Computed values

Task: estimate the DFT (r2SCAN) result for CuIr$_3$Sn$_4$Sr$_2$ (P-4m2, tetragonal).
Answer: nearest-neighbour Ir–Sn distance 2.63 angstrom, nearest-neighbour Cu–Sn distance 2.64 angstrom and nearest-neighbour Sr–Ir distance 3.48 angstrom

Task: estimate the DFT (r2SCAN) result for Bi$_3$Pd$_{12}$Te (P4/mmm, tetragonal).
Answer: total DOS at the Fermi energy calculated with SOC 0.71 per eV per atom